formula & symmetry & theory & remark & mean atomic volume [Å^3/atom] \\
\hline
FeMoAl & P$\bar{3}$m1 & GAM & not the ground state & 14 \\